DFT results

monoclinic HfO$_2$ in P2$_1$/c, no. 14, nearest-neighbor $\mathrm{Mg_{Hf}}$–$\mathrm{Li_{i}}$ pair, charge 0, spin 1/2, about C1 symmetry, nucleus: O with 1 Li at 1.97 Å and 3 Hf at 2.08 to 2.25 Å, 2.63 Å from the atom with the most spin by hybrid DFT (HSE06) (remark: this charge is never the stable one) => principal ¹⁷O hyperfine value (smallest in size) -2.55 MHz, principal ¹⁷O hyperfine value (middle in size) -2.77 MHz, principal ¹⁷O hyperfine value (largest in size) -32.1 MHz, core-polarization part of the isotropic ¹⁷O hyperfine coupling 8.09 MHz
reaction Ir(EtCp)(cod)* + H* → Ir(cod)* + EtCpH* on Ir(211) precovered with 5.5 H per nm², 1.82 nm² cell, EtCpH: 1-ethylcyclopentadiene, cod: 1,5-cyclooctadiene by RPBE//rev-vdW-DF2 (remark: the barrier may be far too high, as the path may not begin at the reactant's lowest pose; the clean surface's value is doubtful; the barrier may be too low, as DFT didn't follow the whole path; the clean surface was searched harder than the layer; only an estimate, as no saddle converged; the clean surface's cell may differ in width) => energy of the transition state less that on the clean surface, both relative to the gas 1.73 eV
reaction Hf(cyclo[CCHCHCHCH])Cl3* → HfCl3* + cyclo[CCHCHCHCH]* on Hf/N-terminated HfN(100) by RPBE//rev-vdW-DF2 (remark: this method puts whole depositions too far uphill) => reaction energy (each species adsorbed separately) 1.27 eV
layer of O adatoms on the Al-terminated (10$\bar{1}$1) surface of Ni$_2$Al$_3$, 1.21 nm² cell by rev-vdW-DF2 (remark: the surface itself rearranges; may be far too high, as forms that rebuild the surface were set aside) => work function (13.2 per nm²) 4.93 eV, mean Bader charge per adsorbate (13.2 per nm²) -1.70 e, work function (15.7 per nm²) 4.74 eV, mean Bader charge per adsorbate (15.7 per nm²) -1.67 e